compound  system  theory  remark  most stable defect charge state with the Fermi energy at the valence-band maximum of Si0.75Ge0.25 [e]  stable charge state for the Fermi level at the Si0.75Ge0.25 conduction band minimum [e]
Si vacancy with added 2 H near the interface of pseudomorphic Si0.75Ge0.25 on Si(001)  3.4 Å on the silicon side of interface no. 1  DFT-HSE06  one site in one model; shallow levels aren't counted  0.00  -1
SiO2 on Si0.75Ge0.25(110) strained to Si  Si dangling bond (backed by three Si, a centre of the Pb family) with added O near the interface, 0.8 Å into the Si0.75Ge0.25 from interface 2  TASK  one site in one model; shallow levels aren't counted; a lower structure may be missing; the passivant also bonds to other atoms; the defect moves or rebonds away from this site  1  0.00